Calculated properties

r²SCAN gives Sc<sub>4</sub>SnC<sub>2</sub>As (space group P-6m2, no. 187) an unsigned quadrupole coupling constant (QCC) of As of 144 MHz and a highest pure quadrupole resonance frequency of arsenic of 72.0 MHz.
r2SCAN+U predicts that the calcium indium uranium chloride CaInUCl<sub>6</sub> (space group P-31c, no. 163) has an unsigned quadrupole coupling constant (QCC) of In of 3.94 MHz, a highest pure quadrupole resonance frequency of indium of 0.657 MHz, a principal EFG component V<sub>zz</sub> at the Cl site of -3.59 ×10²¹ V/m², a chlorine electric field gradient (EFG) asymmetry parameter of 0.34, an unsigned quadrupole coupling constant (QCC) of Cl of 7.10 MHz and a highest pure quadrupole resonance frequency of chlorine of 3.62 MHz.
r²SCAN predicts that Sr<sub>6</sub>N<sub>3</sub>HCl<sub>2</sub> (space group P-3m1, no. 164) has an unsigned quadrupole coupling constant (QCC) of Cl of 3.73 MHz and a highest pure quadrupole resonance frequency of chlorine of 1.87 MHz.
r²SCAN predicts that Ba2CaZn6 (space group P6/mmm) has an unsigned quadrupole coupling constant (QCC) of Ca of 0.213 MHz, a highest pure quadrupole resonance frequency of calcium of 0.046 MHz, a principal EFG component V<sub>zz</sub> at the Zn site of 6.61 ×10²¹ V/m², a zinc electric field gradient (EFG) asymmetry parameter of 0.18, an unsigned quadrupole coupling constant (QCC) of Zn of 19.5 MHz and a highest pure quadrupole resonance frequency of zinc of 5.81 MHz.
r²SCAN predicts that ScNbGe (space group I4/mmm) has an unsigned quadrupole coupling constant (QCC) of Nb of 8.90 MHz, a highest pure quadrupole resonance frequency of niobium of 1.48 MHz, a principal EFG component V<sub>zz</sub> at the Ge site of -2.19 ×10²¹ V/m², a germanium electric field gradient (EFG) asymmetry parameter of 0.00, an unsigned quadrupole coupling constant (QCC) of Ge of 10.4 MHz and a highest pure quadrupole resonance frequency of germanium of 1.73 MHz.
r2SCAN+rVV10 predicts that NH4Gd(C2O4)2·H2O (space group P2/c) has an unsigned quadrupole coupling constant (QCC) of Gd of 120 MHz and a highest pure quadrupole resonance frequency of gadolinium of 63.5 MHz.
r²SCAN predicts that Sr2Pd4InSi3 (space group P-4m2) has an unsigned quadrupole coupling constant (QCC) of In of 106 MHz and a highest pure quadrupole resonance frequency of indium of 17.6 MHz.
r2SCAN+U+rVV10 predicts that Cs<sub>2</sub>VI<sub>2</sub>Br<sub>4</sub> (space group I4/mmm, no. 139) has an unsigned quadrupole coupling constant (QCC) of V of 9.89 MHz, a highest pure quadrupole resonance frequency of vanadium of 2.11 MHz, a principal EFG component V<sub>zz</sub> at the I site of 40.9 ×10²¹ V/m², an iodine electric field gradient (EFG) asymmetry parameter of 0.24, an unsigned quadrupole coupling constant (QCC) of I of 681 MHz and a highest pure quadrupole resonance frequency of iodine of 202 MHz.
r²SCAN predicts that the lanthanum magnesium silicide La<sub>2</sub>MgSi<sub>2</sub> (space group P4/mbm, no. 127) has an unsigned quadrupole coupling constant (QCC) of Mg of 0.536 MHz, a highest pure quadrupole resonance frequency of magnesium of 0.161 MHz, a principal EFG component V<sub>zz</sub> at the Si site of -3.07 ×10²¹ V/m² and a silicon electric field gradient (EFG) asymmetry parameter of 0.46.
r²SCAN predicts that the indium niobium sulfide InNbS<sub>2</sub> (space group P6<sub>3</sub>/mmc, no. 194) has an unsigned quadrupole coupling constant (QCC) of Nb of 27.2 MHz, a highest pure quadrupole resonance frequency of niobium of 4.53 MHz, a principal EFG component V<sub>zz</sub> at the S site of -0.53 ×10²¹ V/m², a sulfur electric field gradient (EFG) asymmetry parameter of 0.00, an unsigned quadrupole coupling constant (QCC) of S of 0.883 MHz and a highest pure quadrupole resonance frequency of sulfur of 0.442 MHz.
r²SCAN predicts that the bismuth scandium ruthenium oxide BiSc<sub>2</sub>RuO<sub>8</sub> (space group Cmmm, no. 65) has an unsigned quadrupole coupling constant (QCC) of Sc of 7.67 MHz, a highest pure quadrupole resonance frequency of scandium of 1.51 MHz, a principal EFG component V<sub>zz</sub> at the Ru site of -17.2 ×10²¹ V/m², a ruthenium electric field gradient (EFG) asymmetry parameter of 0.13, an unsigned quadrupole coupling constant (QCC) of Ru of 192 MHz and a highest pure quadrupole resonance frequency of ruthenium of 57.3 MHz.
r²SCAN gives the strontium aluminum ruthenium oxide SrAlRuO<sub>6</sub> (space group P312, no. 149) an unsigned quadrupole coupling constant (QCC) of Al of 0.501 MHz, a highest pure quadrupole resonance frequency of aluminum of 0.150 MHz, a principal EFG component V<sub>zz</sub> at the Ru site of -15.2 ×10²¹ V/m², a ruthenium electric field gradient (EFG) asymmetry parameter of 0.00, an unsigned quadrupole coupling constant (QCC) of Ru of 169 MHz and a highest pure quadrupole resonance frequency of ruthenium of 50.7 MHz.
r²SCAN predicts that BiMgO(AsO4) (space group P-1) has an unsigned quadrupole coupling constant (QCC) of Mg of 4.11 MHz, a highest pure quadrupole resonance frequency of magnesium of 1.23 MHz, a principal EFG component V<sub>zz</sub> at the As site of -3.45 ×10²¹ V/m², an arsenic electric field gradient (EFG) asymmetry parameter of 0.50, an unsigned quadrupole coupling constant (QCC) of As of 26.0 MHz and a highest pure quadrupole resonance frequency of arsenic of 13.5 MHz.
r2SCAN+U gives BaCrSbO6 (space group P312) an unsigned quadrupole coupling constant (QCC) of Cr of 44.7 MHz, a highest pure quadrupole resonance frequency of chromium of 22.3 MHz, a principal EFG component V<sub>zz</sub> at the Sb site of 1.77 ×10²¹ V/m², an antimony electric field gradient (EFG) asymmetry parameter of 0.05, an unsigned quadrupole coupling constant (QCC) of Sb of 23.2 MHz and a highest pure quadrupole resonance frequency of antimony of 6.96 MHz.
r2SCAN+rVV10 predicts that the rubidium lithium palladium chloride RbLiPdCl<sub>6</sub> (space group P312, no. 149) has an unsigned quadrupole coupling constant (QCC) of Li of 0.024 MHz, a highest pure quadrupole resonance frequency of lithium of 0.012 MHz, a principal EFG component V<sub>zz</sub> at the Cl site of 27.3 ×10²¹ V/m², a chlorine electric field gradient (EFG) asymmetry parameter of 0.15, an unsigned quadrupole coupling constant (QCC) of Cl of 53.9 MHz and a highest pure quadrupole resonance frequency of chlorine of 27.0 MHz.
r²SCAN predicts that intermetallic LaNi<sub>2</sub>In<sub>2</sub> (space group C2/m, no. 12) has an unsigned quadrupole coupling constant (QCC) of Ni of 28.5 MHz, a highest pure quadrupole resonance frequency of nickel of 14.8 MHz, a principal EFG component V<sub>zz</sub> at the In site of -11.6 ×10²¹ V/m², an indium electric field gradient (EFG) asymmetry parameter of 0.46, an unsigned quadrupole coupling constant (QCC) of In of 217 MHz and a highest pure quadrupole resonance frequency of indium of 35.6 MHz.